Computed values

- Tl3AsSe3 (thallium arsenic selenide) (P2_13, #198), temperature: 600, bands: hse06, carriers: holes, doping: 19: AMSET without the carriers' screening of phonons (r2SCAN's bands fitted to HSE06's, with spin-orbit coupling) mobility of holes at 600 K by AMSET 3 cm²/(V s), mobility of holes at 600 K by AMSET along the second-best axis 3 cm²/(V s), share of polar phonons in the pure crystal's scattering of holes at 600 K 97 %, rate at which polar phonons scatter holes in the pure crystal at 600 K 311.0 per ps, mobility with 10¹⁹ holes per cm³ at 600 K by AMSET 3 cm²/(V s), conductivity with 10¹⁹ holes per cm³ at 600 K by AMSET 5 S/cm